We ran r2SCAN + one-dimensional multiphonon theory with HSE06 coupling on a P-on-Si substitution in zircon (O4SiZr) (net spin 1 μB at charge 0 and 0 μB at charge -1, in a metastable form at charge 0) (remark: one charge is never the lowest (negative U); it has rearranged away from the named sites; a lower electronic state was found; one vibration describes it poorly; other routes probably dominate; such values missed their lab check badly, and real capture can be far faster) and found that its hole trapping cross-section at 300 K, direct multiphonon mechanism, trap charge -1 before capture is 5.3e-20 cm². We ran HSE06 + one-dimensional multiphonon theory on As on Si's site next to a vacancy of Si in 4H-SiC (P63mc) (on the hexagonal site of Si and the quasi-cubic site of Si, net spin 1 μB at charge -2 and 0 μB at charge -3, in a metastable form at charge -2) (remark: the carrier changes its orbital on the way; such values missed their lab check badly, and real capture can be far faster) and found that its electron capture cross section by direct multiphonon emission at 300 K for the defect in charge state -2 is 2.7e-20 cm², its electron capture cross section by direct multiphonon emission at 150 K for the defect in charge state -2 is 2.5e-21 cm², its electron capture cross section by direct multiphonon emission at 450 K for the defect in charge state -2 is 7.7e-20 cm², its direct multiphonon rate coefficient for electron capture at T = 300 K into the defect with initial charge q = -2 is 5.4e-13 cm³/s and its thermal activation energy of σn near 300 K, electron capture at q = -2 is 0.07 eV. When a Ca–P defect pair (Ca_Ga–P_N) in wurtzite GaN (P6_3mc, no. 186) (net spin 1 μB at charge +2 and 0 μB at charge +1, in a metastable form at charge +1) is calculated with DD-r2SCAN + one-dimensional multiphonon theory with HSE06 coupling (remark: it has rearranged away from the named sites; one charge is never the lowest (negative U); from an extrapolated curve; such values missed their lab check badly, and real capture can be far faster), the hole trapping cross-section at 300 K, direct multiphonon mechanism, trap charge +1 before capture is 6.1e-17 cm². When a N-on-O substitution in cassiterite (O2Sn) (net spin 1 μB at charge 0 and 0 μB at charge -1) is calculated with DD-r2SCAN + one-dimensional multiphonon theory with HSE06 coupling (remark: other routes probably dominate; such values missed their lab check badly, and real capture can be far faster), the hole trapping cross-section at 300 K, direct multiphonon mechanism, trap charge -1 before capture is 1.2e-23 cm².